Calculations on Y2ScRhAl3Si2 (space group Amm2) with r²SCAN yield a bulk modulus of 108 GPa. With r²SCAN, we obtain for the cesium beryllium hydride CsBe2H5 (space group P4132) a bulk modulus of 24 GPa. Calculations on intermetallic V2Ga3 (space group P4/m) with r²SCAN yield a bulk modulus of 123 GPa. Calculations on the scandium magnesium nitride Sc3MgN (space group Cm) with r²SCAN yield a bulk modulus of 74 GPa. Calculations on intermetallic SrCuGa6 (space group P4/mmm) with r²SCAN yield a bulk modulus of 68 GPa. Calculations on intermetallic SrMgPd (space group Pnma) with r²SCAN yield a bulk modulus of 45 GPa. With r2SCAN+rVV10, we obtain for the barium mercury sulfide BaHgS2 (space group Pmc21) a bulk modulus of 42 GPa. With r²SCAN, we obtain for intermetallic ScMoAl (space group Amm2) a bulk modulus of 126 GPa. With r²SCAN, we obtain for the manganese iron germanide MnFeGe (space group Pmmn) a bulk modulus of 115 GPa. With r²SCAN, we obtain for the manganese scandium indium sulfide MnScInS3 (space group Cmcm) a bulk modulus of 27 GPa. Calculations on CaBiTeO6 (space group P-31c) with r²SCAN yield a bulk modulus of 92 GPa. With r²SCAN, we obtain for intermetallic MnPdCuAu (space group I-4m2) a bulk modulus of 151 GPa. Calculations on intermetallic Y4Ni3Ga (space group Pmm2) with r²SCAN yield a bulk modulus of 76 GPa. With r2SCAN+U, we obtain for the manganese zirconium vanadium oxide MnZrV2O6 (space group P1) a bulk modulus of 185 GPa. With r²SCAN, we obtain for intermetallic SrRuZn2Ga (space group P4/mmm) a bulk modulus of 77 GPa. With r²SCAN, we obtain for ScZrRuIn (space group P4mm) a bulk modulus of 116 GPa. With r²SCAN, we obtain for intermetallic TaNi4Pd (space group F-43m) a bulk modulus of 243 GPa. With r²SCAN, we obtain for plutonium(III) oxysulfide (Pu2O2S) (space group P-3m1) a bulk modulus of 104 GPa. With r²SCAN, we obtain for E-phase TiNiSi a bulk modulus of 187 GPa. With r²SCAN, we obtain for NiIr3 (space group Imm2) a bulk modulus of 323 GPa. With r2SCAN+rVV10, we obtain for 1T-titanium diselenide (space group P-3m1) a bulk modulus of 37 GPa. Calculations on the lanthanum nickel platinum germanide La2Ni4PtGe3 (space group P-4m2) with r²SCAN yield a bulk modulus of 127 GPa. With r²SCAN, we obtain for BaCF (space group C2/m) a bulk modulus of 48 GPa. With r2SCAN+rVV10, we obtain for Yb(OH)2Cl (space group Pnma) a bulk modulus of 64 GPa. With r²SCAN, we obtain for intermetallic Sr3Au2Zn4 (space group C2/m) a bulk modulus of 46 GPa. Calculations on the strontium iridium silicide SrIr3Si2 (space group P6/mmm) with r²SCAN yield a bulk modulus of 190 GPa. With r2SCAN+rVV10, we obtain for Ba6Bi2PN (space group P21/c) a bulk modulus of 33 GPa. Calculations on BiSnBS4 (space group P21) with r2SCAN+rVV10 yield a bulk modulus of 24 GPa. With r²SCAN, we obtain for intermetallic BaPd3In (space group Imma) a bulk modulus of 65 GPa. Calculations on the nickel iridium oxide NiIr2O6 (space group P321) with r2SCAN+U yield a bulk modulus of 239 GPa. Calculations on intermetallic LaMgAg4 (space group F-43m) with r²SCAN yield a bulk modulus of 76 GPa. Calculations on silver indium sulfide (AgInS2) (space group R3m) with r²SCAN yield a bulk modulus of 70 GPa. In the lab, AgInS2 (chalcopyrite, I-42d) shows a bulk modulus of 54.1 GPa.